First-principles data

A neutral Te vacancy (next to 4 Tl and 2 Zr) in Tl4ZrTe4 [C2/m] (27-atom cell) was studied in PBEsol, where its calculated widest band gap in the vicinity of the Fermi level equals 0.584 eV and its calculated HOMO-LUMO energy gap ΔE_HL equals 0.000 eV.

Within r2SCAN, the (001) surface of NpS2 [P4/nmm] (22.4 Å film) is found to have a work function φ of 4.9 eV.

a (001)-oriented ScNaGe2O6 surface [C2/c] (10.7 Å thick film) was studied in HSE06, where its specific surface energy equals 1.2 J/m².

Neutral Sb on the Ga site (Sb(Ga)) in ordered Ga0.25Al0.75As0.5Sb0.5 [P-4m2] (32 atoms per supercell) was studied in HSE06 (remark: doubtful: the run may have ended in a false, metastable or unconverged electronic or spin state), where its calculated HOMO-LUMO energy gap ΔE_HL equals 0.000 eV, its net μ_spin per cell equals 0.261 μ_B and its largest local spin magnetic moment μ_spin equals 0.022 μ_B.

Within MACE-MPA-0 (machine-learned potential), Cu4ScP2 [R-3m] is found to have a K_0 of 114 GPa.

a (100)-oriented IrB2 surface [Pmmn] (4.7 Å thick film) was studied in PET-OMat-S (machine-learned potential), where its specific surface energy equals 1.9 J/m².

Within r2SCAN, a substitutional Ag impurity at the Mn site (Ag(Mn)) in NaCl-type MnN (1-in-16 replacement) (remark: not the ground state) is found to have a substitutional energy of 3.9 eV.

a (100)-oriented SnInPd3 surface [C2/m] (19.4 Å thick film) was studied in N12, where its work function φ equals 3.9 eV.

Within DD-r²SCANH, ordered Sn0.25Ge0.25Si0.5O2 [P-4] is found to have a calculated widest band gap in the vicinity of the Fermi level of 8.370 eV and a calculated HOMO-LUMO energy gap ΔE_HL of 8.370 eV.

a (100)-oriented IrRb4O4 surface [I4/m] (12.2 Å thick film) was studied in HISS (remark: not the ground state; doubtful: it includes the strain energy of another functional's geometry), where its specific surface energy equals 0.5 J/m².

Within GFN1-xTB (tight binding), B4P3Sb [I-42m] is found to have a harmonic average of the effective mass of holes over crystal directions of 0.220 mₑ.

Within AM05, a substitutional Li impurity at the Hg site (Li(Hg)) in Zn2HgSSe2 [P3m1] (1-in-4 replacement) (remark: doubtful: the moment doesn't fit the electron count, so bands are partly filled on this k-mesh) is found to have a net μ_spin per cell of 0.555 μ_B and a largest local spin magnetic moment μ_spin of 0.105 μ_B.

a (111)-oriented L12 Pd3Y surface (7.0 Å thick film) was studied in LDA (remark: doubtful: it includes the strain energy of another functional's geometry), where its specific surface energy equals 1.8 J/m².

AuLaO [R-3m] was studied in vdW-DF2, where its harmonic average of the effective mass of holes over crystal directions equals 1.051 mₑ.

A neutral N interstitial in Li4Ca3Si2N6 [C2/m] (30-atom cell) was studied in GAM, where its net μ_spin per cell equals 1 μ_B and its largest local spin magnetic moment μ_spin equals 0.293 μ_B.

Hg2Zn2Cd2S3Se3 [Cm] was studied in WC (remark: doubtful: the gap is so narrow that the bands may be inverted), where its harmonic average of the effective mass of holes over crystal directions equals 0.081 mₑ.